{"formula": "molecular O2 at an interstitial site in a-InGaZnO4 with a reduced density of 4.75 g/cm³", "case": "charge -1, as a superoxide ion, with O bonded to In at 2.30 Å, and O bonded to In at 2.43 Å, In at 2.47 Å", "xc": "DFT (r2SCAN)", "remark": "a learned potential made the glass", "O-O bond length [Å]": 1.327, "highest harmonic wavenumber of the defect's atoms, with the host held [cm-1]": 1166, "mean Bader charge of that O [e]": -0.39}
{"formula": "the reaction Ru(PhEt)(chd)* → Ru(cyclo[CH2CHCHCHCHCH])(PhEt)* + H* on Ru(0001) precovered with 10.1 H per nm²", "case": "1.59 nm² cell, PhEt: ethylbenzene, chd: 1,3-cyclohexadiene", "xc": "harmonic transition-state theory on r2SCAN+rVV10//rev-vdW-DF2", "remark": "the same calculation in rev-vdW-DF2 missed its lab check on clean surfaces' barriers; the search may have missed a lower arrangement of the layer; any barrier to entering the layer is left out; may be too fast, as any rise to the separated fragments isn't counted", "log10 of the reaction probability per collision from the gas (300 °C, if the layer doesn't block it)": 0.0}
{"formula": "the gas-phase dissociative ionization e⁻ + MoF2Cl3 → MoF2Cl2 + Cl⁺ + 2 e⁻", "xc": "r2SCAN-D4//ωB97X-D3(BJ)", "remark": "not checked against measurements", "thermochemical threshold energy at 0 K [eV]": 15.63}
{"formula": "ordered Hf0.5Zr0.5O2", "sg": "Pc", "case": "Cu_Hf, polar orthorhombic phase, Hf and Zr in alternate (001) planes, charge -2, spin 1/2, about C1 symmetry, nucleus: Hf with 7 O at 2.04 to 2.30 Å, 3.65 Å from the atom with the most spin", "xc": "r2SCAN on HSE06 geometries", "remark": "hardly checked against measurements for such a metal; the isotropic part lacks core polarization", "isotropic ¹⁷⁷Hf hyperfine coupling a [MHz]": 3.01, "axial ¹⁷⁷Hf hyperfine coupling b (A∥ = a + 2b) [MHz]": 0.63}
{"formula": "the gas-phase reaction SeMe(NEt2) → SeMe + NEt2", "xc": "a collision-limit estimate on r2SCAN-D4//PBE0-D3(BJ)", "remark": "not checked against measurements", "log10 of an upper bound on the high-pressure rate constant in s⁻¹ (200 °C)": -0.2, "log10 of an upper bound on the high-pressure rate constant in s⁻¹ (300 °C)": 3.1, "log10 of an upper bound on the high-pressure rate constant in s⁻¹ (400 °C)": 5.5}
{"formula": "electron ionization of gaseous TiF2(OH) with neutral loss of TiF2 to leave OH⁺ and 2 free electrons", "xc": "ωB97M-V//ωB97X-D3(BJ)", "remark": "not checked against measurements", "thermochemical threshold energy at 0 K [eV]": 18.10}
{"formula": "amorphous In-Ga-Zn-O (In:Ga:Zn = 2:1:1)", "case": "O atom (bonded to 1 In, 1 Ga and 1 Zn; 3.88 Å from the defect) at an O vacancy holding one H (charge +1; as H on metal; the missing O was bonded to 2 In and 2 Zn; nearest metals Zn at 1.8 Å, Zn at 2.0 Å, In at 2.3 Å, In at 2.6 Å and Ga at 3.4 Å)", "xc": "DFT (r2SCAN)", "remark": "not checked against measurements; a learned potential made the glass; without the cell's charged background, about 0.2 eV higher per unit of positive charge; with the core hole its sign may differ", "initial-state O 1s binding-energy shift (relative to its element's mean in the defect-free film) [eV]": -0.17, "initial-state O 1s binding-energy shift (relative to the same atom without the defect) [eV]": 0.02}
{"formula": "2H-WSe2", "case": "P_Se-Vac_Se pair, 2H phase, experimental lattice constants, charge state 0, C_3v symmetry", "xc": "DFT (PBEsol)", "mean distance from P to 3 W neighbours (for the defect's P) [Å]": 2.366}